Calculated properties

crystal	space group	theory	theoretical energy gap [eV]
Cl2IrLa2	P-3m1	DFT-r2SCAN	0.0
LiCuGaAlS4	P2221	r2SCAN+rVV10	2.2